DFT results

## Pb4C3Ge [P-43m]
SevenNet-0 (machine-learned potential) results
remark: without LO-TO splitting
highest zone-center phonon frequency: 385 cm-1

## ZrGe3O8 [C222], +0.5% biaxial strain in the (001) plane
GGA-PBE results
energy relative to the unstrained cell: 0.317 meV/atom
mean in-plane stress, positive in tension: 1.091 GPa